CH3CH2CH2CH3(a) → CH3CH2CH2CH2(a) + H(a) on the Ir(100) facet / rev-vdW-DF2 (remark: not checked against measurements) / reaction energy with each species adsorbed separately -0.38 eV
reaction SiCH3* + H* → CH4* + Si* on Si-terminated tetragonal MoSi2(112) precovered with 14.5 O per nm², simulation cell of 1.24 nm² in the surface plane / optB88-vdW//rev-vdW-DF2 (remark: not checked against measurements; the surface itself rearranges; the layer rearranges into a higher form than its reference, and a lower one may exist; the layer has a lower arrangement that the search missed; may include a further rebuilding of the surface) / reaction energy with each species adsorbed separately 0.21 eV
CH2C(O)CCHCHC(a) → CHC(O)CCHCHC(a) + H(a) on the Pt(111) facet / r2SCAN+rVV10//rev-vdW-DF2 (remark: not checked against measurements) / reaction energy with each species adsorbed separately -0.05 eV
*AlH2F → *AlHF + *H on Ni2Al3(10-11) (Al-terminated) / r2SCAN+rVV10//rev-vdW-DF2 (remark: this method puts whole depositions too far uphill) / reaction energy with each species adsorbed separately 0.09 eV